Computed values

When BaSrSi4 (space group P6/mmm) is calculated with HSE06 hybrid DFT, the calculated band gap is 0.0 eV. When the Ir-Ni compound Ir8Ni3 (space group C2/m, no. 12) is calculated with r2SCAN meta-GGA, the calculated band gap is 0.0 eV. We ran r2SCAN+rVV10 on B2 IrAl (space group Pm-3m) (+1.5% biaxial strain in the (111) plane, other dimensions held) and found that its calculated band gap is 0.0 eV. We ran HSE06 hybrid DFT on SrPb2SnTe3S (space group Pm, no. 6) and found that its calculated band gap is 1.1 eV. We ran SCAN on KNaNb2S6 (space group Pmm2) (remark: doubtful: it relaxed to a cell whose proportions differ from the given one's by over 8%) and found that its calculated band gap is 0.7 eV. We ran PBEsol+DMFT on the Co-Pt-Ni compound Co2Pt2Ni3 (space group C2/m, no. 12) and found that its calculated band gap is 0.0 eV. When BaTa4S6 (barium tantalum sulfide) (space group P4/mmm, no. 123) is calculated with r2SCAN meta-GGA, the calculated band gap is 0.0 eV. When YSn3N4 (yttrium tin nitride) (space group P63/mmc, no. 194) is calculated with HSE06 hybrid DFT, the calculated band gap is 0.0 eV. We ran HSE06 hybrid DFT on CaCoF5 (calcium cobalt fluoride) (space group C2/m, no. 12) and found that its calculated band gap is 4.4 eV. We ran GGA-PBEsol on the Ni-Co-Au-In compound Ni4Co2AuIn3 (space group Pm, no. 6) ((001)-plane biaxial strain: -0.75%) and found that its calculated band gap is 0.0 eV. When CrPt6Cu (space group Fm-3m) (at 4 GPa) is calculated with PBEsol+DMFT, the calculated band gap is 0.0 eV. When the Ni-Ag-Cu-In compound Ni5AgCu4In2 (space group Cm, no. 8) is calculated with SOGGA, the calculated band gap is 0.0 eV.